Simulation summary

zinc-blende GaN(110) slab, thickness t = 11.1 Å by HSE06@PBE => calculated lowest direct bandgap 2.812 eV; vs lab value: bulk GaN (zincblende, F-43m): band gap 3.3 eV (0 K)
tetragonal Al$_{2}$Cd(100) slab (I4/mmm), thickness t = 6.1 Å by GGA-PBE => electronic DOS in a window of about ±0.2 eV centered on the Fermi energy 0.469 states/eV per atom